First-principles data

| compound | symmetry | theory | result | expt. |
|---|---|---|---|---|
| BiTlCs₂F₆ | Fm3̄m, no. 225 | r²SCAN+rVV10 | theoretical density 5.76 g/cc; decomposition energy ΔEd (compound minus competing phases) 41 meV per atom; cohesive energy Ec 3.81 eV/atom | - |
| Cd₂Th₃C | Cmmm, no. 65 | r2SCAN meta-GGA | theoretical density 10.11 g/cc; decomposition energy ΔEd (compound minus competing phases) 13 meV per atom; cohesive energy Ec 4.88 eV/atom; density of states at the Fermi energy 0.63 per eV per atom | - |
| Cs3Tl4Ca2Cl11 | Imm2 | r²SCAN+rVV10 | theoretical density 4.20 g/cc; cohesive energy Ec 3.53 eV/atom | - |
| HgPbCsF₃ | P4mm, no. 99 | r2SCAN meta-GGA | theoretical density 6.58 g/cc; decomposition energy ΔEd (compound minus competing phases) 42 meV per atom; cohesive energy Ec 3.30 eV/atom | - |
| RuY₂H₂ | I4/mmm, no. 139 | DFT (PBE) | theoretical density 6.19 g/cc; decomposition energy ΔEd (compound minus competing phases) 56 meV per atom; cohesive energy Ec 4.43 eV/atom; density of states at the Fermi energy 0.37 per eV per atom | - |
| vanadyl hydroxide | Amm2, no. 38 | r²SCAN+rVV10 | theoretical density 3.38 g/cc; decomposition energy ΔEd (compound minus competing phases) 6 meV per atom; cohesive energy Ec 4.89 eV/atom | VO(OH)2 (duttonite, C2/c): density 3.24 g/cm³ |
| MoK₂Se₄ | Pnma, no. 62 | r²SCAN+rVV10 | theoretical density 3.77 g/cc; cohesive energy Ec 3.61 eV/atom | - |
| Ti₂HfS₆ | P2₁/m, no. 11 | r2SCAN meta-GGA | theoretical density 4.03 g/cc; decomposition energy ΔEd (compound minus competing phases) 12 meV per atom; cohesive energy Ec 5.31 eV/atom | - |
| Cu₃Ta₂Hf₂ | P6/mmm, no. 191 | r2SCAN meta-GGA | theoretical density 13.41 g/cc; cohesive energy Ec 5.82 eV/atom; density of states at the Fermi energy 0.85 per eV per atom | - |
| RhCuBr₄ | P2/m, no. 10 | r²SCAN+rVV10 | theoretical density 5.77 g/cc; decomposition energy ΔEd (compound minus competing phases) 59 meV per atom; cohesive energy Ec 3.08 eV/atom; density of states at the Fermi energy 0.36 per eV per atom | - |
| Ti₂CeSi₂ | I4/mmm, no. 139 | DFT (PBE) | theoretical density 5.15 g/cc; decomposition energy ΔEd (compound minus competing phases) 44 meV per atom; cohesive energy Ec 5.49 eV/atom; density of states at the Fermi energy 1.22 per eV per atom | - |
| AuScGe | P6̄m2, no. 187 | r2SCAN meta-GGA | theoretical density 9.36 g/cc; decomposition energy ΔEd (compound minus competing phases) 18 meV per atom; cohesive energy Ec 4.53 eV/atom; density of states at the Fermi energy 0.14 per eV per atom | - |